DFT results

rutile-based superlattice of TiO₂ and SnO₂ layered parallel to the (001) plane, repeating sequence of 5 then 1 cation planes, unstressed cell / r2SCAN+rVV10 (remark: not checked against measurements; the rutile cell can't hold a distortion that may lower it) / E − [0.833 E(rutile TiO₂) + 0.167 E(rutile SnO₂)] 47.0 meV per formula unit